DFT results

crystal	symmetry	case	method	cell volume per atom [Å3/atom]
TaNbSe₃	P2₁/m	configurationally random alloy	DFT-r2SCAN	20.6